DFT results

r2SCAN+SOC gives a two-dimensional (2D) nanosheet of HfTaSe4 (space group C2/m) (thickness of 2 layers) a vacuum work function of 4.90 eV. DFT (r2SCAN) gives the (1 1 0) surface of 3C-SiC (space group F-43m) (6.2 Å thick hydrogen-passivated film) a distance between the slab's top and bottom atomic planes, not counting H of 4.591 Å and a shortest distance between non-H atoms of 1.864 Å. PET-OMAD-S (machine-learned potential) gives VW2 (space group Fmmm) an isotropic shear modulus μ (Hill approximation) of 96.48 GPa, an E_Hill of 257.0 GPa, a ν_VRH of 0.332, a polycrystalline longitudinal sound velocity of 4.957 km/s, a transverse wave speed cT in a polycrystalline solid of 2.487 km/s and a Debye temperature from elastic constants of 337.8 K. rev-vdW-DF2 predicts that a neutral N vacancy (next to 1 Hf and 5 Zr) in HfZr2N3 (space group I4/mmm) (30-atom cell, from the pure elements) (remark: doubtful: it includes the strain energy of another functional's geometry) has a formation enthalpy of 3.77 eV. DFT (LDA) gives the (1 1 0) surface of MnZn (space group Pm-3m) (film thickness 8.3 Å) (remark: doubtful: it includes the strain energy of another functional's geometry) a surface energy of 2.01 J m-2. DFT (LDA) gives the (0 1 0) surface of Ba3Cd2Sb4 (space group C2/m) (film thickness 9.9 Å) (remark: doubtful: it includes the strain energy of another functional's geometry) a surface energy of 0.71 J m-2. DFT-PBEsol gives the (0 0 1) surface of Ti2C (space group Fd-3m) (film thickness 6.4 Å) an electronic density of states near the Fermi level (within about 0.2 eV) of 0.777 states/eV per atom. vdW-DF-C09 predicts that a two-dimensional (2D) nanosheet of ZnSiCS (space group R3m) (thickness of 3 layers) has an electronic density of states near the Fermi level (within about 0.2 eV) of 0.216 states/eV per atom. DFT-PBE predicts that In2Al3PAs4 (space group Imm2) has a hole eff. mass (directional harmonic avg.) of 0.186 m0. DFT (r2SCAN) predicts that neutral Si on the C site (SiC) (site 2 of 6) in PbSi5C6 (space group P3m1) (36 atoms per supercell, pure elements as reference) (remark: doubtful: it includes the strain energy of another functional's geometry) has a formation enthalpy of 3.20 eV. DFT-PBEsol gives a (11-20) film of CdZnO2 (about 8 Å thick (on the ordered crystal's own axes), with Sn for the outermost Cd) an ionization potential of 5.41 eV. PET-OMat-S (machine-learned potential) gives Hf2ZrNi3Al3 (space group Amm2) a ΔHf of -0.65 eV per atom. DFT-PBE gives Au substituting for Ru (AuRu) in RuAl2 (space group I4/mmm) (1 out of 9) a substitutional energy of 1.83 eV. PET-OMAD-S (machine-learned potential) predicts that SnGe2Se2Te (space group P3m1) has an isotropic shear modulus μ (Hill approximation) of 20.92 GPa, an E_Hill of 53.64 GPa, an elastic tensor component C11 of 86.35 GPa, an elastic tensor component C12 of 24.55 GPa, an elastic tensor component C13 of 32.16 GPa and an elastic tensor component C33 of 40.83 GPa. MACE-MPA-0 (machine-learned potential) predicts that AlGaSb2 (space group P3m1) has an average volume per atom of 29.9 A^3/atom. DFT-PBE predicts that the (11-20) surface of Pb3S2Se (space group P-3m1) (film thickness 8.4 Å) has an E_vac − E_CBM of 3.34 eV.